Calculated properties

| Formula | Symmetry | System | Functional | Remark | Result |
|---|---|---|---|---|---|
| OSG (SiCOH) with a Si-CH2-Si to Si-O-Si ratio of 1:3 (Si32C16O48H32 cell) | - | one NO molecule | rev-vdW-DF2 on r2SCAN+rVV10 geometries | not checked against measurements; the glass is a bond-switching model; the search can miss sites where the gas takes an electron or reacts; in some cells a lower site may be missing | median percolation barrier for diffusion through 5 glass cells, each measured from its deepest site 0.75 eV |
| reaction HfH3Cl(g) + e⁻ → HfH2Cl(g) + H⁻(g) | - | - | CCSD(T)//ωB97X-D3(BJ) | not checked against measurements | 0 K thermochemical threshold energy 2.62 eV |
| cubic Nb (niobium metal) | No. 229 | migration of the Mo_{Nb}–v_{Nb} pair, path: the lowest for long-range travel | DFT-PBEsol | this method makes the host too soft in shear; a rival form or path lies close; an unconfirmed saddle; this method missed its lab check | dE_m/dε for in-plane biaxial strain, (110) plane (ε > 0 in tension, min. over orientations) -56 meV/%; strain derivative of the migration barrier for biaxial strain in the (110) plane (tensile positive), maximum over orientations 55 meV/%; strain derivative of the migration barrier for uniaxial stress along [100] (tensile strain positive) -1 meV/% |
| a-SiO2 (4.1 OH/nm²) | - | reaction O-H* + WCl5 → O-WCl4* + HCl, A = 1.45 nm² per cell | r2SCAN+rVV10 | not checked against measurements; one patch of a glass that a learned potential made; the slab has a lower form | ΔE, separated reactants → adsorbed products -0.67 eV; overall reaction energy, separated reactants to separated products -0.64 eV; ΔE, separated reactants → separated products, annealed surface -0.79 eV; ΔE_des (gaseous product) 0.02 eV |
| H2S adsorbed on OH-terminated 4H-SiC(0001), with one OH on each top Si atom | - | coverage 1.02 × 10¹⁴ cm⁻², molecular state | HSE06-D3//r2SCAN+rVV10 | not checked against measurements; an idealized termination | adsorbate binding energy E_b (more negative = stronger binding) -0.25 eV |
| hydroxylated monoclinic HfO2(-111) surface (2.3 terminal OH/nm², 2.3 bridging OH/nm²) | - | C atom (bonded to 3 H and Si; one of 3 alike) of intact adsorbed SiHMe3, coverage = 0.76/nm2 | PBEsol ΔSCF on r2SCAN+rVV10 geometries | not checked against measurements | core-level C 1s binding-energy shift (relative to C bonded to 3 H and Si in gaseous SiHMe3) -0.38 eV |
| CoSi2(111) without adsorbates, its outer trilayer consisting of one Co plane between two Si planes | - | surface Si atom (bonded to 3 Co and Si, and to N of the adsorbate; level with the adsorbate-free surface's top heavy atom) beside intact adsorbed Sn(NMe2)4, coverage = 0.91/nm2 | r2SCAN on r2SCAN+rVV10 geometries | partly dissociated, with a bond stretched by over 18%; at best metastable, as a reacted form is lower | net Bader charge of the silicon atom in the ground state 0.89 e; Bader charge of Si with the core hole (hole charge included) 0.05 e |
| amorphous InGaZnO4 cooled from the melt at 270 K/ps | - | O atom (bonded to 1 In and 3 Zn at 1.90 to 2.27 Å), undefected host, quenched structure no. 3 | r2SCAN with semicore states | such values missed their lab check; a learned potential made the glass | ¹⁷O NMR quadrupolar coupling parameter C_Q 1.40 MHz |
| bare Ru(0001) | - | reaction Hf(OiPr)4 → C12H27HfO4* + H* (by C-H scission; Hf(OiPr)4 = tetraisopropoxohafnium) at a full inhibitor layer of butanethiol (bound by BuSH → C4H9S* + ½ H2; 5.7 per nm²), 1.57 nm² cell, gas at 10 Pa | transition-state theory on optB88-vdW//r2SCAN+rVV10 | not checked against measurements; from a constrained structure, not a true saddle; the final products' energy is unknown; the inhibitors move aside, over an unknown barrier; with estimated vibrations | log10 of the net rate per site in s⁻¹ at 150 °C, ignoring competing reactions -37.8; log10 of the net rate per site in s⁻¹ at 250 °C, ignoring competing reactions -31.5; log10 of the net rate per site in s⁻¹ at 350 °C, ignoring competing reactions -27.1 |
| O interstitial at the asymmetric Σ75 (3 -4 0)/(2 -11 10) grain boundary in fcc Rh (misorientation 52.2°) | - | site ranked 1 of 164 by stability with a machine-learned interatomic potential (1 = most stable), 0.92 solute atoms/nm² | PBEsol + Landauer transport | the same calculation in r2SCAN missed its lab check on pure metals' clean boundaries | ΔRA relative to the clean boundary 0.010 fΩ m²; resistance–area product (RA) 0.433 fΩ m²; mean electron reflection probability for incidence from the (3 -4 0) grain 50.3 %; mean electron reflection probability for incidence from the (2 -11 10) grain 49.8 %; Landauer conductance divided by cross-sectional area 1.156 ×10¹⁵ S/m² |
| a 6-atom Pt cluster on Co(0001) | - | lowest heaped or upright form | RPBE | - | shortest Pt-Pt distance in the cluster 2.66 Å; nearest-neighbour distance to surface Co 2.45 Å; Q_Bader of the cluster -1.73 e; cluster net spin magnetic moment from Hirshfeld analysis 2.4 μB; adhesion energy of the cluster to the support, without cluster relaxation energy (positive = attractive) 11.58 eV |
| diamond cubic Si | Fd-3m | B on Si's site next to interstitial Ni, in its lowest form at each charge | hybrid DFT (HSE06) | - | algebraically smallest eigenvalue of P_ij, the elastic dipole tensor, in the -1 charge state with E_F at the valence-band edge (positive if the crystal expands) -9.2 eV; median eigenvalue of P_ij for q = -1 and E_F = E_v (positive = lattice expansion) -9.2 eV; largest principal elastic dipole component, q = -1, Fermi level referenced to and set at the VBM (positive sign for lattice dilation) -8.6 eV |
| amorphous Si3N4 with 4.3 NH2 and 4.3 NH per 100 Å² of surface | - | reaction N-H* + Ta(NMe2)5 → N-Ta(NMe2)4* + HNMe2 (Ta(NMe2)5 = pentakis(dimethylamido)tantalum), A = 1.16 nm², P = 10 Pa | transition-state theory on HSE06-D3(BJ)//r2SCAN+rVV10 | r2SCAN+rVV10 missed its lab check on sticking probabilities; its edge-sharing tetrahedra may be unusually reactive; one patch of a glass that a learned potential made; the slab has a lower form | Arrhenius activation energy for reaction from the adsorbed state (250 °C) 0.56 eV; base-10 logarithm of the unimolecular rate constant from the adsorbed state in s⁻¹ at 250 °C 6.3; log10 of the reverse rate constant in s⁻¹ at 250 °C 7.2; log10 of the reactive sticking probability at 250 °C -2.6 |
| orthorhombic YOsB2 | No. 62 | r2SCAN-optimized geometry with lattice parameters b < a < c | hybrid DFT (HSE06) | - | v_F (Fermi-surface average) 2.73 ×10⁵ m/s |
| bare TiN(100) | - | C atom (bonded to 3 H and Al) of intact adsorbed AlMe3, coverage 0.86 per nm² | RPBE ΔSCF on r2SCAN+rVV10 geometries | not checked against measurements; the hole is probably overscreened in this small cell | C 1s XPS chemical shift vs. gas-phase Al(CH3)3 (its C bonded to 3 H and Al), corrected by adding the work function of the surface without the adsorbate -2.48 eV |
| bare Cu(111) | - | bis(ethylcyclopentadienyl)ruthenium adsorbed on a full inhibitor layer of aniline (bound by aniline → C6H6N* + ½ H2; 5.4 per nm²), 1.48 nm² cell | transition-state theory on optB88-vdW//r2SCAN+rVV10 | not checked against measurements; with estimated vibrations | decadic logarithm of the molecular desorption rate constant in s⁻¹ at 150 °C 12.1 |
| ZrO2 in the tetragonal P42/nmc structure with Y replacing 6.25% of the cations, charge-balanced by vacancies on 1.56% of the O sites | - | epitaxial constraint: polar phase (111), biaxial strain -3%, orientation of lowest energy for this phase, 1 SQS, Zr30Y2O63 | HSE06 on r2SCAN+rVV10 geometries | the same calculation in r2SCAN+rVV10 missed its lab check; the tetragonal cell is distorted, and is tetragonal only on average | energy referenced to the polar Pca21 film -39.8 meV per formula unit |
| the gas-phase dissociative electron attachment e⁻ + FeCl(CO)4 → Fe(CO)4⁻ + Cl | - | - | B2GP-PLYP-D3(BJ)//ωB97X-D3(BJ) | not checked against measurements; spin-contaminated | 0 K thermochemical threshold energy 1.07 eV |
| intermediate in the aqueous cleavage of the Si-N bond of Si(OH)3-NH2 (a cluster model of silicon nitride) by H2PO4⁻ | - | 3 further explicit waters, etchant at 1 mol/L, associative path; at this point: adduct | B3LYP-D4/C-PCM | - | Si–N distance to the leaving group 1.977 Å |
| clean α-Al2O3(0001) | - | surface O atom (bonded to 5 Al; 2.2 Å below the adsorbate-free surface's top heavy atom; one of 2 alike) beside reacted GaMe3 (split into CH3Ga (on O) and 2 × CH3 (on Al)), coverage = 0.73/nm2 | r2SCAN ΔSCF on r2SCAN+rVV10 geometries | its lab check passed, but had no case like this; other products may be lower | O 1s core-level binding energy (CLBE, from the surface's pre-adsorption vacuum level, aligned to one measured peak) 535.74 eV; O 1s binding energy shift relative to the substrate peak 0.40 eV; initial-state component of the O 1s binding energy shift with respect to the substrate line 0.44 eV; O 1s XPS shift due to final-state effects, measured from the substrate's own peak -0.04 eV |
| substitutional Sn on an Ga site with added H near the amorphous Al2O3/amorphous InGa3Zn2O8 interface | - | distance from interface 1 into the amorphous InGa3Zn2O8: 0.7 Å | DFT (r2SCAN) | one site in one model; not checked against measurements | energy required to remove the H atom to a free neutral atom at fixed defect charge +1 2.38 eV; energy required to remove the H atom to a free neutral atom at fixed defect charge 0 3.58 eV; energy gain on capture of a free H atom (positive if bound), Fermi level at the a-InGa3Zn2O8 conduction band minimum 2.96 eV |
| bare Mo(110) | - | surface Mo atom (bonded to 10 Mo, and to O of the adsorbate; 0.2 Å above the adsorbate-free surface's top heavy atom) beside intact adsorbed benzaldehyde, coverage 0.89 per nm² | r2SCAN+rVV10 | - | shortest Mo-Mo bond distance 2.69 Å; length of the longest molybdenum–molybdenum bond 3.23 Å; Mo(surface)-O(adsorbate) bond distance 1.98 Å |
| amorphous In-Ga-Zn-O (In:Ga:Zn = 2:1:2) | - | Zn atom (bonded to 5 O; 2.79 Å from the defect) at an O vacancy holding one H (charge -1; as H on metal; the missing O was bonded to 2 Ga and 1 Zn; nearest metals Zn at 1.7 Å, Ga at 1.8 Å, Ga at 2.6 Å, Zn at 2.9 Å and In at 3.2 Å) | DFT (r2SCAN) | not checked against measurements; a learned potential made the glass; it may ionize in a larger cell; metals trap two of the electrons, and in HSE06 such forms are almost never as stable as charge +1; includes a lasting rearrangement of the glass; without the cell's charged background, about 0.2 eV higher per unit of positive charge; with the core hole its sign may differ | initial-state zinc 1s core-electron binding energy minus its mean value in the film without defects 0.04 eV; initial-state zinc 1s core-electron binding energy minus that of the same atom without the defect -0.27 eV |
| clean tungsten (110) surface | - | reaction Hf(MeCp)2Me(OMe) → Hf(MeCp)2(OMe)* + Me* (Hf(MeCp)2Me(OMe) = methoxo(methyl)bis(methylcyclopentadienyl)hafnium) at a full inhibitor layer of bis(dimethylamino)dimethylsilane (bound by SiMe2(NMe2)2 → SiC4H12N* + C2H6N*; 1.3 per nm²), A = 1.48 nm² per cell | r2SCAN+rVV10 | not checked against measurements; a product has no bond to the surface, and might desorb; the inhibitors move aside, over an unknown barrier | ΔE, separated reactants → adsorbed products 0.58 eV |
| single Ag atom on freestanding monolayer h-BN with a tetravacancy (one B and its three nearest neighbours missing) | - | - | RPBE on r2SCAN+rVV10 geometries | the same calculation in r2SCAN+rVV10 missed its lab check | depth of the deepest binding site below the free-atom energy (positive if bound) -0.29 eV; ΔE_TS for atom permeation, referenced to the gas-phase atom 0.19 eV; energy at the global minimum site vs. adatom on the pristine sheet 0.07 eV; ΔE_TS for passing through the sheet (ref. adatom on pristine sheet) -0.03 eV |
| Pca2₁ Hf0.5Zr0.5O2 | - | biaxially strained (-2%) (111) film, single Hf16Zr16O64 SQS, coherent polarization reversal by exchange of the polar and nonpolar spacer layers | DFT (r2SCAN) | not checked against measurements | switching barrier E_b 45.3 meV per formula unit; spontaneous polarization P_s (half the switched charge along c) 55.8 μC/cm² |
| an isolated pair of neutral Ta atoms | - | lowest electronic state found, relative to the separate atoms | scalar-relativistic LDA | not checked against measurements; lacks spin-orbit coupling, which matters here | interaction energy ΔE_int at 1.1 Å 147.7 eV; interaction energy ΔE_int at 1.2 Å 86.88 eV; interaction energy ΔE_int at 1.3 Å 49.97 eV; interaction energy ΔE_int at 1.4 Å 27.33 eV; interaction energy ΔE_int at 1.5 Å 13.56 eV; interaction energy ΔE_int at 1.6 Å 5.337 eV |